First-principles data

SevenNet-0 (machine-learned potential) predicts that AgGeSiAs2P [P1, #1] (remark: doubtful: it relaxed to a cell whose proportions differ from the given one's by over 8%) has a volume of 22.6 Å³/atom.
r²SCAN+D3(BJ) gives HfZrTiSe6 [P3m1, #156] a theoretical E_gap of 0.24 eV.